Task: estimate the r2SCAN result for O in dilute solid solution in C₄Sc₄Ta [#12].
Answer: volume change per O atom substituting for C -4.0 Å^3